Computed values

Task: estimate the r²SCAN result for the hydrogen interstitial (H_i) in the vicinity of the Si(001)–SiO2 interface (structural model 2) (depth 0.4 Å in Si (interface 2), bonded to 2 Si in charge state +1 and to 1 Si in charge state -1) (remark: one site in one model; shallow levels aren't counted; its depth differs with its charge).
Answer: equilibrium trap charge state with EF at Ev of Si 1 e and stable charge state at the Si CBM -1 e